First-principles data

When SbAs3 (space group Fdd2, #43) is calculated with LDA (remark: doubtful: it includes the strain energy of another functional's geometry), the energy of mixing from Sb and As in the Imma structure is 11.39 meV/atom.